First-principles data

heavily selenium-doped β-Ga₂O₃ (C2/m) with dopants occupying 5.56% of the oxygen sites (3.2×10²¹ atoms/cm³), periodic array of neutral dopants, site beside 3 Ga (1 of them tetrahedral), at the undoped r2SCAN lattice, no spin-orbit coupling by LAK on r2SCAN geometries (remark: not checked against measurements; the valence band edge is ill-defined) → calculated centroid of the second-lowest in-gap impurity band, measured from the valence band maximum 0.64 eV, calculated lowest energy of the second-lowest impurity band in the forbidden gap, measured from the valence-band maximum 0.43 eV, calculated highest energy of the second in-gap impurity band from the bottom above the top of the valence band 0.85 eV, fractional occupancy of the second-lowest impurity band within the band gap 100 %, Se weight of the second-lowest in-gap impurity band 35 %, selenium-neighbour weight of the 2nd-lowest impurity band in the gap 11 %